Relaxed structures from a DFT study of Ge on Zr's site next to Si on Zr's site in ZrO2 (P21/c)

They can include metastable forms, forms that only their symmetry keeps from distorting, and reference structures, such as a clean host or a free molecule. Many lattices were held, and may come from another functional. Learned potentials proposed many of the starting structures, and made any amorphous part.

A supercell with the defect (1 Ge, 96 O, 1 Si and 46 Zr atoms, charge +1, net moment 1 μB), relaxed in HSE06:
144
Lattice="-4.2917 -10.4497 -5.2508 4.2917 -10.4497 5.2508 -11.1685 5.2249 5.2802" pbc="T T T"
Zr -3.38 -10.313 -3.778
O -4.919 -9.107 -2.855
O -4.506 -6.549 -2.477
O -4.512 -11.782 -2.44
O -2.589 -14.795 -1.868
O -2.612 -9.563 -1.862
O -7.753 -9.515 -1.854
O -2.59 -4.296 -1.857
Zr -6.07 -10.67 -1.514
Zr -6.058 -5.424 -1.494
Zr -3.815 -13.292 -1.092
Zr -3.795 -8.074 -1.131
Zr -8.958 -8.037 -1.097
O -2.123 -17.376 -0.773
O -7.213 -12.165 -0.791
O -2.101 -12.184 -0.793
O -12.442 -6.906 -0.778
O -7.263 -6.904 -0.776
O -2.093 -6.93 -0.788
O -5.357 -9.164 -0.151
O -0.191 -9.188 -0.152
O -5.362 -14.416 -0.115
O -0.211 -14.441 -0.124
O -10.54 -9.114 -0.117
O -10.581 -3.953 -0.126
O -0.228 -4.007 -0.109
O -5.353 -3.924 -0.143
O -10.093 -6.474 0.125
O -4.924 -6.475 0.143
O -4.897 -11.721 0.158
O -3.012 -3.495 0.73
O -3.027 -13.997 0.775
O -3.019 -8.754 0.767
O -8.179 -8.727 0.774
O -13.443 -3.519 0.768
O -8.207 -3.539 0.785
Zr -1.405 -18.036 1.136
Zr -1.349 -12.852 1.105
Zr -6.481 -12.819 1.109
Zr -11.625 -7.637 1.116
Zr -6.477 -7.601 1.109
Zr -1.341 -7.606 1.109
Zr -11.672 -2.397 1.107
Zr -6.496 -2.391 1.115
Zr -1.306 -2.378 1.142
Zr 0.91 -15.462 1.533
Zr -4.269 -15.443 1.535
Zr 0.835 -10.262 1.522
Zr -9.373 -10.231 1.473
Zr -4.236 -10.222 1.531
Zr -9.402 -5.013 1.528
Zr -4.225 -4.968 1.523
Zr 0.895 -4.998 1.51
Zr -4.242 0.208 1.531
O -7.654 -11.331 1.845
O -7.701 -6.134 1.845
O -2.527 -6.127 1.837
O -2.533 -0.898 1.84
O -2.559 -16.584 1.868
O -2.529 -11.365 1.854
O -12.815 -6.129 1.862
O -7.748 -1 1.983
O -5.828 -14.331 2.512
O -0.638 -14.317 2.507
O -10.963 -9.124 2.514
O -5.799 -9.105 2.509
O -0.634 -9.106 2.506
O -10.972 -3.88 2.508
O -5.804 -3.878 2.465
O -0.622 -3.884 2.507
O -5.814 1.329 2.523
O -0.192 -11.776 2.747
O -5.355 -1.338 2.705
O -5.408 -17.004 2.756
O -5.344 -11.786 2.785
O -10.498 -6.577 2.772
O -5.356 -6.568 2.783
O -0.199 -6.567 2.755
O -10.523 -1.342 2.798
O -10.35 -11.663 2.905
O -8.743 -14.735 3.326
O -3.474 -14.743 3.404
O 1.704 -9.599 3.417
O -8.613 -9.541 3.43
O -3.46 -9.529 3.409
O -8.631 -4.299 3.443
O -3.438 -4.285 3.374
O -8.637 0.864 3.486
Zr -6.967 -15.884 3.719
Zr -1.785 -10.672 3.748
Zr -12.085 -5.467 3.738
Zr -6.915 -5.463 3.733
Zr -1.786 -5.449 3.735
Zr -12.082 -10.662 3.788
Zr -6.922 -10.672 3.752
Zr -12.079 -0.222 3.768
Zr -6.868 -0.215 3.782
Zr 0.503 -13.263 4.142
Zr -9.863 -2.849 4.133
Zr -9.85 -13.29 4.165
Zr -4.694 -13.282 4.171
Zr -9.812 -8.077 4.16
Zr -4.692 -8.077 4.179
Zr 0.485 -8.066 4.159
Zr -4.697 -2.804 4.172
Zr -9.859 2.433 4.222
O -8.134 -12.182 4.484
O -3.001 -12.12 4.515
O 2.309 -12.079 4.452
O -8.137 -6.916 4.517
O -2.985 -6.929 4.486
O -8.013 -1.809 4.748
O -11.397 -14.734 4.78
O -6.095 -4.108 5.029
O -1.091 -9.179 5.134
O -6.244 -9.199 5.16
O -5.604 -1.138 5.268
O -10.98 -11.788 5.429
O -5.81 -11.736 5.426
O -0.627 -11.72 5.359
O -10.956 -6.511 5.406
O -0.634 -6.511 5.388
O -10.914 -1.294 5.411
O -5.786 -6.583 5.473
O -10.795 3.73 5.616
O 1.24 -8.741 6.027
O -3.859 -3.519 6.016
O -9.014 1.642 6.049
O -3.874 -8.795 6.055
O -9.068 -8.731 6.072
O -9.121 -3.442 6.135
Si -7.937 -2.329 6.342
Zr -7.38 -7.596 6.404
Zr -2.205 -7.624 6.358
Zr -5.098 -4.959 6.703
Zr -5.088 -10.229 6.841
O -8.553 -11.351 7.113
O -8.587 -6.059 7.147
O -3.451 -6.119 7.073
O -8.508 -1.011 7.136
O -6.775 -3.047 7.308
O -6.63 -9.019 7.795
O -6.431 -6.325 8.155
Ge -8.009 -5.498 8.907
